formula, symmetry, case, method, result
tetragonal Ac2MgO4, "I4/mmm, no. 139", "Vac_{O}⁰ defect (next to 2 Mg), 35-atom supercell", PBE0-1/3, calculated widest gap near the Fermi level 3.344 eV; calculated gap between filled and empty levels 2.081 eV
IrCo4Ni2, R3m, "(11-20) surface, 3.8 Å film", r²SCAN, mean distance to the nearest neighbour 2.316 Å; distance between the film's outermost nuclei 2.494 Å; shortest distance between two atoms 2.187 Å